Computed values

Ge3Sb6Se2STe9, freestanding sheet by PBEsol (remark: doubtful: the cell and its end members may not have kept one structure) -> energy of mixing from GeSb2SeTe3 and GeSb2STe3 as such sheets 1.880 meV/atom